- AgHg2In [P4/mmm]: r2SCAN ρ 11.50 g/cm3, E_hull (compound itself excluded from the hull) 81 meV per atom, cohesive energy per atom 1.50 eV atom⁻¹, density of states at the Fermi energy 0.36 per eV per atom
- hexagonal perovskite barium nickelate: r2SCAN+U ρ 6.13 g/cm3, E_hull (compound itself excluded from the hull) -70 meV per atom
- Hg2Nb2O6Se [C2]: r2SCAN ρ 7.76 g/cm3, E_hull (compound itself excluded from the hull) 54 meV per atom, cohesive energy per atom 4.97 eV atom⁻¹
- scandium ruthenium carbide Sc3RuC4 [Immm]: r2SCAN ρ 5.12 g/cm3, cohesive energy per atom 6.69 eV atom⁻¹, density of states at the Fermi energy 0.321 per eV per atom